formula & space group & system & theory & remark & result \\
\hline
RhSi (rhodium monosilicide) & Pnma & vacancy-mediated zirconium diffusion, Rh-site species + V_Rh pair, cell setting with b < a < c & DFT (r2SCAN) & not checked against measurements; may not be converged with the cell's size; the host rearranges differently round the pair and the lone vacancy & solute–vacancy binding energy (positive = attractive) 0.44 eV \\
clean (1̄11)-oriented monoclinic ZrO₂ surface & - & Si atom (bonded to 3 H and Si) of intact adsorbed Si2H6, coverage = 0.75/nm2 & r²SCAN on r²SCAN+rVV10 geometries & at best metastable, as a reacted form is lower & ground-state Bader charge of Si 1.59 e; Q_Bader of Si (final state, incl. core-hole charge) 0.92 e; screening electrons gained by the adsorbate with the core hole (Bader count, which overstates charge transfer) 0.22 \\